First-principles data

[VASP (PBEsol with hybrid band edges)] GeO₂ doped to 10^16.3 atoms/cm³ with gallium and to 10^16 atoms/cm³ with bismuth (grown at 600 °C, anion share 1): Fermi energy at room temperature = 0.642 eV, acceptor ionization energy EA = 0.178 eV, log10 dopant solubility [cm^-3] = 16.10, thermodynamic supersaturation = 0.0739 eV